Computed values

SiI4 on Si/Ti-terminated Ti5Si3(0001); rev-vdW-DF2 (remark: the program warned about an electronic state; some starts fell apart, so it may be short-lived); shortest interfacial I–Ti bond, adsorbate I to surface Ti 2.79 Å; longest I-Si bond length in the adsorbate 2.67 Å